Task: estimate the PBEsol result for F12FeGe2Mn3 (space group C2, No. 5) (remark: without LO-TO splitting).
Answer: top optical phonon 427 cm-1

Task: estimate the PBEsol result for LiLuNiPb (space group F-43m, No. 216) (remark: without LO-TO splitting).
Answer: top optical phonon 365 cm-1